Computed values

r2SCAN+rVV10 gives Ba3 Te2 (R3̄m, No. 166) a volume-specific absorption cross-section σ_abs/V of a small sphere in H₂O (400–700 nm) of 5.0 μm²/μm³ and a volume-specific absorption cross-section σ_abs/V of a small sphere in H₂O (700–1350 nm) of 6.8 μm²/μm³. r2SCAN gives Ag9 Ca2 Sn1 (R3̄m, No. 166) a hyperbolic bandwidth of 0.00 eV and a mean imaginary part of the interband dielectric function from 800 to 2500 nm of 47. r2SCAN gives cadmium orthosilicate (Cd₂SiO₄) (Fddd, No. 70) an average Cd Bader charge of 1.36 e, an average Si Bader charge of 3.30 e and an average O Bader charge of -1.50 e. r2SCAN predicts that Ca1 Cu2 La3 (Pmc2₁, No. 26) has a volume-specific absorption cross-section σ_abs/V of a small sphere in H₂O (400–700 nm) of 24 μm²/μm³ and a volume-specific absorption cross-section σ_abs/V of a small sphere in H₂O (700–1350 nm) of 4.8 μm²/μm³. r2SCAN predicts that Sc2HfAs3 (I4/mmm) has an atomic volume of 20.1 Å³/atom. HSE06 gives CsPaSe2 (P21/m) a computed band gap Eg of 0.34 eV. r2SCAN gives Mn1 Ni6 Zn2 (Fmmm, No. 69) a magnetization M of 0.71 μB/atom. r2SCAN predicts that As1 Ni1 Ta1 (Pnma, No. 62) has a bulk modulus K of 208 GPa. r2SCAN predicts that Ca1 La1 Sn1 Zn1 (F4̄3m, No. 216) has a CIE L* of 78, an a* (CIELAB colour) of -4, a b* of -10 and a chroma in the CIE L*a*b* colour space of 11. r2SCAN+rVV10 predicts that La5 Se2 Sn2 (Cmce, No. 64) has a worst-axis ρ0λ of 68.2 ×10⁻¹⁶ Ω m². r2SCAN gives Li2SrHfF8 (I-4) an energy separation ΔE to the next valence band of 0.00 eV. r2SCAN gives Au1 O6 Pd3 (Cmmm, No. 65) a CIE L* of 71, an a* (CIELAB colour) of -1, a b* of 1 and a chroma in the CIE L*a*b* colour space of 2. r2SCAN gives Ga3 Mg1 Y2 (Fmmm, No. 69) an ε2^inter(3 eV) of 15 and an ε2^inter(5 eV) of 7.8. r2SCAN+rVV10 gives Ac1 Cs2 S4 Y1 (P2/m, No. 10) a nearest-neighbour Y–S distance of 2.78 angstrom, a nearest-neighbour Ac–S distance of 2.97 angstrom and a nearest-neighbour Cs–S distance of 3.45 angstrom. r2SCAN predicts that Pd1 Pt2 Sn6 (P3̄m1, No. 164) has an ε2^inter(0.5 eV) of 48, an ε2^inter(0.75 eV) of 37, an ε2^inter(1 eV) of 28, an ε2^inter(1.25 eV) of 18, an ε2^inter(1.5 eV) of 18 and an ε2^inter(2 eV) of 30. r2SCAN gives Ir1 Nb1 Ta2 (Fm3̄m, No. 225) a density of states at the Fermi level of 0.28 per eV per atom.